crystal, case, theory, remark, result
aqueous cleavage of the Si-Sb bond of SiH2(OH)-SbH2 (a cluster model of antimony-doped silicon) by HF2⁻, "3 further explicit waters, etchant at 1 mol/L, associative path", LC-ωPBE-D3(BJ)/SMD//B3LYP-D4, this method missed its lab check; the vibrations don't confirm a saddle, Gibbs energy of activation at 25 °C taken as the largest increase from the reactants or any preceding minimum 49.5 kJ/mol; log10 of the Eyring rate constant per bond (s⁻¹) at 25 °C and 1 M etchant 4.1
the aqueous oxidation of the Ge-Si bond of Ge(SiH3)(OH)2-SiH3 (a cluster model of SiGe) by H2O2, "2 further explicit waters, etchant at 1 mol/L, multistep oxidation", ωB97M-V/SMD//B3LYP-D4, this method missed its lab check; ωB97M-V's barriers for Ge and SiGe are far above those from measured etch rates, "Gibbs energy of activation at 25 °C taken as the largest increase from the reactants or any preceding minimum 86.2 kJ/mol; log10 of the Eyring rate constant per bond (s⁻¹) at 25 °C and 1 M etchant -2.3; log10 of the bimolecular Eyring rate constant per bond (L mol⁻¹ s⁻¹, 25 °C, dilute limit) -2.3"
cleavage of the Ge–H bond in the GeH(SiH3)F–H cluster model of SiGe by OH⁻ in aqueous solution, "3 further explicit waters, etchant at 1 mol/L, associative path", ωB97M-V/C-PCM//B3LYP-D4, this method missed its lab check; ωB97M-V's barriers for Ge and SiGe are far above those from measured etch rates, Gibbs energy of activation at 25 °C taken as the largest increase from the reactants or any preceding minimum 104.2 kJ/mol; log10 of the Eyring rate constant per bond (s⁻¹) at 25 °C and 1 M etchant -5.5
the aqueous cleavage of the Si-O bond of SiF3-OSiH3 (a cluster model of SiO2) by HF with H3PO4, "3 further explicit waters, etchant at 1 mol/L, its parts already together, associative path", PBE0-D3(BJ)/SMD//B3LYP-D4, this method missed its lab check, Gibbs energy of activation at 25 °C taken as the largest increase from the reactants or any preceding minimum 40.2 kJ/mol; common logarithm of the transition-state theory (TST) rate per bond per second with 1 molar pre-associated etchant at 25 °C 5.8
aqueous cleavage of the Si-O bond of Si(CH=CH2)(OH)2-OSiH3 (a cluster model of a low-k film or a silane's monolayer) by acid hydrolysis with H3O⁺, "3 further explicit waters, etchant at 1 mol/L, associative path", ωB97M-V/C-PCM//B3LYP-D4, "this method missed its lab check; a structure keeps a stray imaginary mode; probably too high, as the hydronium must stay beside the bond", Gibbs energy of activation at 25 °C taken as the largest increase from the reactants or any preceding minimum 87.4 kJ/mol; log10 of the Eyring rate constant per bond (s⁻¹) at 25 °C and 1 M etchant -2.5
H3O⁺-mediated Si–N hydrolysis in the SiN_x cluster model Si(NH2)3-NHSiH3 in aqueous acid, "3 further explicit waters, etchant at 1 mol/L, associative path", LC-ωPBE-D3(BJ)/SMD//B3LYP-D4, "this method missed its lab check; probably overstates the barrier, as another protonated group would leave first; another path, with a much lower barrier, may be taken instead; ωB97M-V's Si-N barriers are far below those from measured etch rates", Gibbs energy of activation at 25 °C taken as the largest increase from the reactants or any preceding minimum 56.6 kJ/mol; log10 of the Eyring rate constant per bond (s⁻¹) at 25 °C and 1 M etchant 2.9
aqueous SiF3-H + F⁻ reaction (Si–H scission), "3 further explicit waters, etchant at 1 mol/L, an alternative to the lowest path found, associative path", r²SCAN-D4/SMD//B3LYP-D4, "this method missed its lab check; rough, as a constrained structure stands in for a saddle", Gibbs energy of activation at 25 °C taken as the largest increase from the reactants or any preceding minimum 67.7 kJ/mol
Si–Ge bond oxidation in SiH(OH)2-GeH3 (SiGe cluster model) by aqueous H2O2, "3 further explicit waters, etchant at 1 mol/L, multistep oxidation", ωB97M-V/SMD//B3LYP-D4, this method missed its lab check; ωB97M-V's barriers for Ge and SiGe are far above those from measured etch rates, "Gibbs energy of activation at 25 °C taken as the largest increase from the reactants or any preceding minimum 95.0 kJ/mol; log10 of the Eyring rate constant per bond (s⁻¹) at 25 °C and 1 M etchant -3.9; log10 of the bimolecular Eyring rate constant per bond (L mol⁻¹ s⁻¹, 25 °C, dilute limit) -3.9"
the aqueous cleavage of the Ti-N bond of Ti(OH)3-NHTi(OH)3 (a cluster model of the oxidised surface of a nitride of Ti) by H2SO4, "3 further explicit waters, etchant at 1 mol/L, its parts already together, a second alternative to the lowest path found, a path on which the metal first binds the new group", PBE0-D3(BJ)/SMD//B3LYP-D4, "this method missed its lab check; the metal has fewer neighbors than in many solids, so may react far more easily than its film; the metal may hold too few waters; ωB97M-V's barriers on metals are below measured ones; forms with a further bridge, which can be much lower, were left out", Gibbs energy of activation at 25 °C taken as the largest increase from the reactants or any preceding minimum 42.9 kJ/mol
the aqueous cleavage of the Hf-N bond of Hf(NH2)3-NHHf(NH2)3 (a cluster model of a nitrogen-rich nitride of Hf) by H3PO4, "3 further explicit waters, etchant at 1 mol/L, an alternative to the lowest path found, a path on which the metal first binds the new group", r²SCAN-D4/SMD//B3LYP-D4, "this method missed its lab check; the metal has fewer neighbors than in many solids, so may react far more easily than its film; the metal may hold too few waters; ωB97M-V's barriers on metals are below measured ones; forms with a further bridge, which can be much lower, were left out", Gibbs energy of activation at 25 °C taken as the largest increase from the reactants or any preceding minimum 84.3 kJ/mol
aqueous cleavage of the B-O bond of [B(OH)2(OOH)-OH]⁻ by H2O2 (keeping its O-O bond), "3 further explicit waters, etchant at 1 mol/L, dissociative path", LC-ωPBE-D3(BJ)/SMD//B3LYP-D4, this method missed its lab check, Gibbs energy of activation at 25 °C taken as the largest increase from the reactants or any preceding minimum 73.6 kJ/mol; log10 of the Eyring rate constant per bond (s⁻¹) at 25 °C and 1 M etchant -0.1
aqueous etching reaction in which HF acts with ethanoic acid to split the Si–N bond of Si(NHSiH3)2(OH)-NHSiH3 (a model cluster for Si3N4), "3 further explicit waters, etchant at 1 mol/L, its parts already together, associative path", LC-ωPBE-D3(BJ)/SMD//B3LYP-D4, this method missed its lab check; ωB97M-V's Si-N barriers are far below those from measured etch rates, Gibbs energy of activation at 25 °C taken as the largest increase from the reactants or any preceding minimum 36.9 kJ/mol; common logarithm of the transition-state theory (TST) rate per bond per second with 1 molar pre-associated etchant at 25 °C 6.3
aqueous-phase B–O cleavage of the borosilicate glass model B(OH)2–OSi(OH)3 by the H3PO4/H3O⁺ combination, "3 further explicit waters, etchant at 1 mol/L, its parts already together, associative path", LC-ωPBE-D3(BJ)/SMD//B3LYP-D4, this method missed its lab check, Gibbs energy of activation at 25 °C taken as the largest increase from the reactants or any preceding minimum 51.8 kJ/mol; common logarithm of the transition-state theory (TST) rate per bond per second with 1 molar pre-associated etchant at 25 °C 3.7
aqueous-phase reaction of H2O with SiH2(OH)-SiH2SiH3 (Si cluster model) that breaks the Si-Si bond, "3 further explicit waters, in pure water, an alternative to the lowest path found, associative path", ωB97M-V/SMD//B3LYP-D4, this method missed its lab check, Gibbs energy of activation at 25 °C taken as the largest increase from the reactants or any preceding minimum 96.6 kJ/mol
aqueous cleavage of the P-O bond of PO(OH)2-OSi(OH)3 (a cluster model of phosphosilicate glass) by water (helped by H3PO4), "3 further explicit waters, etchant at 1 mol/L, an alternative to the lowest path found, associative path", ωB97M-V/SMD//B3LYP-D4, this method missed its lab check, Gibbs energy of activation at 25 °C taken as the largest increase from the reactants or any preceding minimum 102.5 kJ/mol
Si–Ge bond oxidation reaction between Si(GeH3)(OH)2-GeH3 (cluster representation of SiGe) and the aqueous H2O2/HF system, "3 further explicit waters, etchant at 1 mol/L, its parts already together, an alternative to the lowest path found, multistep oxidation", LC-ωPBE-D3(BJ)/SMD//B3LYP-D4, this method missed its lab check; ωB97M-V's barriers for Ge and SiGe are far above those from measured etch rates, Gibbs energy of activation at 25 °C taken as the largest increase from the reactants or any preceding minimum 111.0 kJ/mol
the aqueous cleavage of the Si-H bond of Si(AsH2)(SiH3)(OH)-H (a cluster model of silicon with arsenic) by F⁻, "3 further explicit waters, etchant at 1 mol/L, associative path", r²SCAN-D4/SMD//B3LYP-D4, this method missed its lab check, Gibbs energy of activation at 25 °C taken as the largest increase from the reactants or any preceding minimum 73.5 kJ/mol; log10 of the Eyring rate constant per bond (s⁻¹) at 25 °C and 1 M etchant -0.1
Si–O bond cleavage in Si(OH)2F-OH by F⁻ in aqueous solution, "3 further explicit waters, etchant at 1 mol/L, associative path", ωB97M-V/SMD//B3LYP-D4, this method missed its lab check, "Gibbs energy of activation at 25 °C taken as the largest increase from the reactants or any preceding minimum 75.4 kJ/mol; log10 of the Eyring rate constant per bond (s⁻¹) at 25 °C and 1 M etchant -0.4; log10 of the bimolecular Eyring rate constant per bond (L mol⁻¹ s⁻¹, 25 °C, dilute limit) -0.2"
the aqueous cleavage of the Si-O bond of Si(OH)F2-OH by water, "3 further explicit waters, in pure water, an alternative to the lowest path found, associative path", LC-ωPBE-D3(BJ)/SMD//B3LYP-D4, this method missed its lab check; the vibrations don't confirm a saddle, Gibbs energy of activation at 25 °C taken as the largest increase from the reactants or any preceding minimum 66.2 kJ/mol
the aqueous cleavage of the Si-N bond of Si(NHSiH3)(OSiH3)(OH)-NHSiH3 (a cluster model of silicon oxynitride) by HF2⁻, "3 further explicit waters, etchant at 1 mol/L, an alternative to the lowest path found, associative path", r²SCAN-D4/SMD//B3LYP-D4, this method missed its lab check; ωB97M-V's Si-N barriers are far below those from measured etch rates, Gibbs energy of activation at 25 °C taken as the largest increase from the reactants or any preceding minimum 42.0 kJ/mol
aqueous cleavage of the Si-Si bond of SiF-Si under the dimer of a nine-atom cage cut from Si(100) and capped with H (a cluster model of silicon) by HF, "3 further explicit waters, etchant at 1 mol/L, associative path", PBE0-D3(BJ)/SMD//B3LYP-D4, this method missed its lab check, Gibbs energy of activation at 25 °C taken as the largest increase from the reactants or any preceding minimum 89.7 kJ/mol; log10 of the Eyring rate constant per bond (s⁻¹) at 25 °C and 1 M etchant -2.9
aqueous-phase Si-Si bond-breaking reaction of OH⁻ with the Si(OH)-Si dimer of a nine-atom Si(100) cage saturated with hydrogen (a cluster model of silicon), "3 further explicit waters, etchant at 1 mol/L, direct path with no adduct", ωB97M-V/C-PCM//B3LYP-D4, this method missed its lab check; a lower path may exist, Gibbs energy of activation at 25 °C taken as the largest increase from the reactants or any preceding minimum 64.1 kJ/mol; log10 of the Eyring rate constant per bond (s⁻¹) at 25 °C and 1 M etchant 1.6
Sn-O bond breaking by OH⁻(aq) in SnO2 modeled as a Sn(OH)3-OSn(OH)3 cluster, "4 further explicit waters, etchant at 1 mol/L, hydrolysis", r²SCAN-D4/SMD//B3LYP-D4, "this method missed its lab check; the metal has fewer neighbors than in many solids, so may react far more easily than its film; the metal may hold too few waters; ωB97M-V's barriers on metals are below measured ones; forms with a further bridge, which can be much lower, were left out", Gibbs energy of activation at 25 °C taken as the largest increase from the reactants or any preceding minimum 40.5 kJ/mol; log10 of the Eyring rate constant per bond (s⁻¹) at 25 °C and 1 M etchant 5.7
In-As bond breaking by OH⁻(aq) in InAs modeled as an InCl2(H2O)-AsH2 cluster, "3 further explicit waters, etchant at 1 mol/L, hydrolysis", PBE0-D3(BJ)/SMD//B3LYP-D4, "this method missed its lab check; the metal has fewer neighbors than in many solids, so may react far more easily than its film; the metal may hold too few waters; ωB97M-V's barriers on metals are below measured ones", Gibbs energy of activation at 25 °C taken as the largest increase from the reactants or any preceding minimum 110.9 kJ/mol; log10 of the Eyring rate constant per bond (s⁻¹) at 25 °C and 1 M etchant -6.6